We ran HSE on Cl on the C site (Cl$_\text{C}$) in 4H-carborundum (most favourable atomic arrangement for each defect charge) (remark: not checked against measurements) and found that its relaxation volume in charge state +3 with the Fermi level at the valence band maximum is 10.0 Å3, its V$_{rel}$ (q = +3, E$_{F}$ = CBM) is 11.2 Å3, its dE_f/dε_∥ ((001) biaxial strain, tension positive, charge state +3, E$_{F}$ = E$_{VBM}$) is -379 meV/% and its first derivative of the defect formation energy with respect to tensile strain, [100] uniaxial stress, q = +3, Fermi level pinned at the top of the valence band is -150 meV/%.

When Zr on the In site (Zr$_\text{In}$) in bixbyite indium sesquioxide (most favourable atomic arrangement for each defect charge) is calculated with DD-r²SCAN (remark: not checked against measurements), the relaxation volume in charge state +1 with the Fermi level at the valence band maximum is -0.2 Å3, the V$_{rel}$ (q = +1, E$_{F}$ = CBM) is 5.5 Å3, the lower bound over defect orientations of the formation energy change per unit tensile biaxial strain in the (001) plane, charge +1, Fermi level at VBM is -5 meV/%, the max. slope of formation energy vs. (001) biaxial tensile strain across orientational variants of the defect, q = +1, E$_{F}$ = VBM is 8 meV/%, the lowest slope of formation energy vs. tensile strain among defect orientations, uniaxial stress along [110], charge +1, Fermi level at the valence band maximum is -5 meV/% and the max. dE_f/dε over orientations (uniaxial stress ∥ [110], tensile ε > 0, q = +1, E$_{F}$ = E$_{VBM}$) is 7 meV/%.

We ran DD-r²SCAN on N on O's site next to a vacancy of O in beta-Ga2O3 (C2/m) (in the lowest form on its migration path) (remark: a rival form or path lies close; not checked against measurements) and found that its relaxation volume in charge state -1 with the Fermi level at the valence band maximum is 0.9 Å3 and its V$_{rel}$ (q = -1, E$_{F}$ = CBM) is -6.3 Å3.

We ran GGA-PBEsol on Ti on the Pt site (Ti$_\text{Pt}$) in PtSi (platinum monosilicide) (Pnma) (remark: the crystal distorts easily, so it may depend on the cell) and found that its point-defect relaxation volume from a 192-site supercell calculation is 0.5 Å3, its nearest defect atom–Si distance is 2.44 Å, its displacement of the Ti defect atom from its site center is 0.18 Å and its Bader charge of the Ti defect atom is 1.16 e.

When interstitial As in CaF2 (Fm-3m) (in the lowest form on its migration path) is calculated with r²SCAN (remark: a rival form or path lies close; not checked against measurements), the relaxation volume in charge state -1 with the Fermi level at the valence band maximum is 37.4 Å3 and the V$_{rel}$ (q = -1, E$_{F}$ = CBM) is 26.6 Å3.

We ran r²SCAN on the H–Si complex (H$_\text{i}$–Si$_\text{La}$) in hexagonal lanthanum(III) oxide (most favourable atomic arrangement for each defect charge) (remark: not checked against measurements) and found that its relaxation volume in charge state -2 with the Fermi level at the valence band maximum is 6.5 Å3, its V$_{rel}$ (q = -2, E$_{F}$ = CBM) is 5.9 Å3, its dE_f/dε_∥ ((001) biaxial strain, tension positive, charge state -2, E$_{F}$ = E$_{VBM}$) is -123 meV/%, its lowest slope of formation energy vs. tensile strain among defect orientations, uniaxial stress along [100], charge -2, Fermi level at the valence band maximum is -44 meV/% and its max. dE_f/dε over orientations (uniaxial stress ∥ [100], tensile ε > 0, q = -2, E$_{F}$ = E$_{VBM}$) is -10 meV/%.

When Ta on Al's site in wurtzite AlN (P63mc) (in its lowest form at each charge) is calculated with DD-r²SCAN (remark: not checked against measurements), the relaxation volume of the defect with charge 0 is 7.3 Å3, the dE_f/dε for biaxial strain in the (001) plane, tension positive, q = 0 is -251 meV/% and the strain coefficient of the formation energy for uniaxial stress along [100], tension positive, charge state q = 0 is -89 meV/%.

When Mo on the Ge site (Mo$_\text{Ge}$) in tetragonal germanium oxide (most favourable atomic arrangement for each defect charge) is calculated with HSE (remark: not checked against measurements), the relaxation volume in charge state +1 with the Fermi level at the valence band maximum is 5.1 Å3 and the V$_{rel}$ (q = +1, E$_{F}$ = CBM) is 13.6 Å3.

We ran DD-r²SCAN on the C–C complex (C$_\text{O}$–C$_\text{O}$) in monoclinic hafnium dioxide (P2$_{1}$/c) (most favourable atomic arrangement for each defect charge) (remark: not checked against measurements) and found that its relaxation volume in charge state +2 with the Fermi level at the valence band maximum is 2.5 Å3, its V$_{rel}$ (q = +2, E$_{F}$ = CBM) is 5.0 Å3, its dE_f/dε_∥ ((001) biaxial strain, tension positive, charge state +2, E$_{F}$ = E$_{VBM}$) is -84 meV/% and its first derivative of the defect formation energy with respect to tensile strain, [100] uniaxial stress, q = +2, Fermi level pinned at the top of the valence band is -4 meV/%.

When the vacancy–Ti complex (Va$_\text{Zr}$–Ti$_\text{Zr}$) in monoclinic zirconium oxide (P2$_{1}$/c) (at the energy minimum of the migration path) is calculated with HSE (remark: a rival form or path lies close; not checked against measurements), the relaxation volume in charge state -4 with the Fermi level at the valence band maximum is 5.5 Å3 and the V$_{rel}$ (q = -4, E$_{F}$ = CBM) is 7.8 Å3.

When Ti on the Ga site (Ti$_\text{Ga}$) in wurtzite gallium(III) nitride (P6$_{3}$mc) (most favourable atomic arrangement for each defect charge) is calculated with DD-r²SCAN (remark: not checked against measurements), the relaxation volume of the defect with charge 0 is 3.6 Å3, the dE_f/dε for biaxial strain in the (001) plane, tension positive, q = 0 is -99 meV/%, the lowest slope of formation energy vs. tensile strain among defect orientations, uniaxial stress along [100], charge 0 is -40 meV/% and the strain derivative of the defect formation energy for uniaxial stress along [100] (tensile strain positive), charge state 0, maximum over defect orientations is -20 meV/%.

We ran GGA-PBEsol on Ru on Ni's site next to a vacancy of Ni in Ni (Fm-3m) (in the lowest form on its migration path) (remark: a rival form or path lies close; the same calculation in RPBE missed its lab check) and found that its relaxation volume is 0.3 Å3.

We ran HSE on the As–Al complex (As$_\text{Si}$–Al$_\text{Si}$) in diamond cubic elemental silicon (Fd$\bar{3}$m) (most favourable atomic arrangement for each defect charge) and found that its relaxation volume of the defect with charge 0 is 7.0 Å3, its dE_f/dε for biaxial strain in the (001) plane, tension positive, q = 0 is -53 meV/%, its lowest slope of formation energy vs. tensile strain among defect orientations, uniaxial stress along [110], charge 0 is -27 meV/% and its strain derivative of the defect formation energy for uniaxial stress along [110] (tensile strain positive), charge state 0, maximum over defect orientations is -23 meV/%.

When La on the Al site (La$_\text{Al}$) in Al$_{2}$La (Fd$\bar{3}$m) is calculated with r²SCAN, the point-defect relaxation volume from a 96-site supercell calculation is 24.2 Å3 and the Bader charge of the La antisite atom is 0.35 e.

We ran DD-r²SCAN on N on the O site (N$_\text{O}$) in zircon-type hafnium orthosilicate (most favourable atomic arrangement for each defect charge) (remark: not checked against measurements) and found that its relaxation volume of the defect with charge 0 is 2.6 Å3.

We ran HSE on Li on Zn's site next to a vacancy of O in InGaZnO4 (P2/m) (with its cations ordered, in its lowest form at each charge) (remark: not checked against measurements) and found that its relaxation volume in charge state -1 with the Fermi level at the valence band maximum is -3.7 Å3, its V$_{rel}$ (q = -1, E$_{F}$ = CBM) is -7.4 Å3, its dE_f/dε_∥ ((001) biaxial strain, tension positive, charge state -1, E$_{F}$ = E$_{VBM}$) is -5 meV/% and its first derivative of the defect formation energy with respect to tensile strain, [100] uniaxial stress, q = -1, Fermi level pinned at the top of the valence band is 16 meV/%.

When Nb on C's site in C (Fd-3m) (in its lowest form at each charge) is calculated with DD-r²SCAN, the relaxation volume in charge state -1 with the Fermi level at the valence band maximum is 15.6 Å3, the V$_{rel}$ (q = -1, E$_{F}$ = CBM) is 14.7 Å3, the dE_f/dε_∥ ((001) biaxial strain, tension positive, charge state -1, E$_{F}$ = E$_{VBM}$) is -813 meV/% and the first derivative of the defect formation energy with respect to tensile strain, [110] uniaxial stress, q = -1, Fermi level pinned at the top of the valence band is -403 meV/%.

When a Li interstitial (Li$_\text{i}$) in diamond-cubic germanium (Fd$\bar{3}$m) (at the energy minimum of the migration path) is calculated with HSE (remark: the same calculation in r2SCAN missed its lab check), the relaxation volume in charge state +1 with the Fermi level at the valence band maximum is 8.4 Å3 and the V$_{rel}$ (q = +1, E$_{F}$ = CBM) is 16.5 Å3.

When a Li interstitial (Li$_\text{i}$) in θ-aluminium oxide (C2/m) (at the energy minimum of the migration path) is calculated with r²SCAN (remark: not checked against measurements), the relaxation volume in charge state +1 with the Fermi level at the valence band maximum is 6.2 Å3 and the V$_{rel}$ (q = +1, E$_{F}$ = CBM) is 13.4 Å3.

We ran r²SCAN on Zr on the Si site (Zr$_\text{Si}$) in NiSi (nickel monosilicide) (Pnma) and found that its point-defect relaxation volume from a 192-site supercell calculation is 9.8 Å3, its nearest defect atom–Ni distance is 2.44 Å, its displacement of the Zr defect atom from its site center is 0.33 Å and its Bader charge of the Zr defect atom is 1.62 e.

We ran HSE on the Li–Cu complex (Li$_\text{Zn}$–Cu$_\text{Zn}$) in B4 zinc(II) oxide (most favourable atomic arrangement for each defect charge) (remark: not checked against measurements) and found that its relaxation volume in charge state -1 with the Fermi level at the valence band maximum is -3.5 Å3, its V$_{rel}$ (q = -1, E$_{F}$ = CBM) is -6.0 Å3, its dE_f/dε_∥ ((001) biaxial strain, tension positive, charge state -1, E$_{F}$ = E$_{VBM}$) is 25 meV/%, its lowest slope of formation energy vs. tensile strain among defect orientations, uniaxial stress along [100], charge -1, Fermi level at the valence band maximum is 5 meV/% and its max. dE_f/dε over orientations (uniaxial stress ∥ [100], tensile ε > 0, q = -1, E$_{F}$ = E$_{VBM}$) is 8 meV/%.

When a vacant Ga site (Va$_\text{Ga}$) in cubic gallium(III) phosphide (most favourable atomic arrangement for each defect charge) is calculated with DD-r²SCAN (remark: not checked against measurements), the relaxation volume in charge state -3 with the Fermi level at the valence band maximum is -10.9 Å3, the V$_{rel}$ (q = -3, E$_{F}$ = CBM) is -2.3 Å3, the dE_f/dε_∥ ((001) biaxial strain, tension positive, charge state -3, E$_{F}$ = E$_{VBM}$) is 70 meV/% and the first derivative of the defect formation energy with respect to tensile strain, [110] uniaxial stress, q = -3, Fermi level pinned at the top of the valence band is 35 meV/%.

When off-center Si on the La site in LaSi$_{2}$ (lanthanum disilicide) (I4$_{1}$/amd) is calculated with r²SCAN, the point-defect relaxation volume from a 216-site supercell calculation is -3.0 Å3, the nearest defect atom–Si distance is 2.49 Å, the displacement of the Si defect atom from its site center is 1.07 Å and the Bader charge of the Si defect atom is -0.04 e.

When Zn on the Cu site (Zn$_\text{Cu}$) in cuprite dicopper oxide (most favourable atomic arrangement for each defect charge) is calculated with HSEsol (remark: not checked against measurements), the relaxation volume in charge state -1 with the Fermi level at the valence band maximum is 2.7 Å3, the V$_{rel}$ (q = -1, E$_{F}$ = CBM) is -1.0 Å3, the lower bound over defect orientations of the formation energy change per unit tensile biaxial strain in the (001) plane, charge -1, Fermi level at VBM is -33 meV/%, the max. slope of formation energy vs. (001) biaxial tensile strain across orientational variants of the defect, q = -1, E$_{F}$ = VBM is 8 meV/%, the lowest slope of formation energy vs. tensile strain among defect orientations, uniaxial stress along [110], charge -1, Fermi level at the valence band maximum is -23 meV/% and the max. dE_f/dε over orientations (uniaxial stress ∥ [110], tensile ε > 0, q = -1, E$_{F}$ = E$_{VBM}$) is 3 meV/%.

When a C interstitial (C$_\text{i}$) in HfZrO$_{4}$ (hafnium zirconate) (Pc) (chemically ordered alloy, most stable configuration on the diffusion path) is calculated with GGA-PBEsol (remark: a rival form or path lies close; not checked against measurements), the relaxation volume in charge state +4 with the Fermi level at the valence band maximum is 12.6 Å3 and the V$_{rel}$ (q = +4, E$_{F}$ = CBM) is 21.5 Å3.

When the Au vacancy at the intrinsic stacking fault on (111) in Au (gold) (Fm$\bar{3}$m) is calculated with r²SCAN (VASP), the V$_{rel}$ (far from the fault) is -6.9 Å3.

When a substitutional In dopant (In$_\text{Ag}$) in Ag (elemental silver) (Fm$\bar{3}$m) is calculated with RPBE (remark: the same calculation in PBEsol missed its lab check), the relaxation volume is 4.3 Å3, the slope of the defect formation energy versus biaxial strain in the (111) plane (tensile positive) is -23 meV/% and the dE_f/dε (uniaxial stress ∥ [100], tensile ε > 0) is -3 meV/%.

When a substitutional I dopant (I$_\text{Rh}$) in Rh (metallic rhodium) (Fm$\bar{3}$m) is calculated with r²SCAN, the point-defect relaxation volume from a 216-site supercell calculation is 8.1 Å3, the nearest defect atom–Rh distance is 2.75 Å and the Bader charge of the I defect atom is 0.26 e.

When the Si–vacancy pair (Va$_\text{Ru}$–Si$_\text{Ru}$) in hexagonal close-packed ruthenium metal (at the energy minimum of the migration path) is calculated with r²SCAN (remark: a rival form or path lies close; the same calculation in PBEsol missed its lab check), the relaxation volume is -5.0 Å3.

We ran RPBE on Ni on the Mo site (Ni$_\text{Mo}$) in C11b moly disilicide (remark: not checked against measurements) and found that its relaxation volume is -1.8 Å3, its slope of the defect formation energy versus biaxial strain in the (001) plane (tensile positive) is 22 meV/% and its dE_f/dε (uniaxial stress ∥ [100], tensile ε > 0) is 8 meV/%.

We ran r²SCAN on interstitial B in Ta (Im-3m) (in the lowest form on its migration path) (remark: the same calculation in PBEsol missed its lab check) and found that its relaxation volume is 10.1 Å3.

When Ge on the Ta site (Ge$_\text{Ta}$) in θ-tantalum mononitride (P$\bar{6}$m2) is calculated with GGA-PBEsol (remark: a doubtful electronic state; not checked against measurements), the relaxation volume is 0.9 Å3, the slope of the defect formation energy versus biaxial strain in the (001) plane (tensile positive) is 41 meV/% and the dE_f/dε (uniaxial stress ∥ [100], tensile ε > 0) is 14 meV/%.